Computed values

| compound | symmetry | case | functional | remark | Voronoi atomic spin population ρ [electrons] | s-projected spin magnetization within the atom's PAW sphere [electrons] | N$_{p}$↑ − N$_{p}$↓ in the atom's PAW sphere [electrons] | atomic d spin population ρ$_{d}$ (PAW sphere) [electrons] |
|---|---|---|---|---|---|---|---|---|
| HfO$_{2}$ | Pca2$_{1}$ | complex formed by zirconium at the hafnium position and silicon at the hafnium position (Zr$_{\mathrm{Hf}}$–Si$_{\mathrm{Hf}}$), charge +1, spin 1/2, about C1 symmetry, nucleus: Si with 6 O at 1.78 to 1.87 Å, part of the defect, 1.78 Å from the atom with the most spin | HSE06 | the electron may be partly the host's own | -0.013 | -0.004 | -0.008 | -0.003 |